Computed values

Q: What does HSE06@PBE give for wurtzite GaN (P63mc)?
A: The computed E_gap is 2.93 eV.
In experiments on it, the band gap is 3.44 eV (wurtzite, 300 K).

Task: estimate the revTPSS result for c-BN(110) (6.4 Å film).
Answer: computed E_gap 2.28 eV
When bulk BN (cubic, F-43m) is measured, the band gap is 6.4 eV.